Crystal & Symmetry & Functional & E$_f$ [eV atom⁻¹] \\
\hline
RhNi$_7$Ce$_2$P & Amm2 & DFT-r2SCAN & -0.54 \\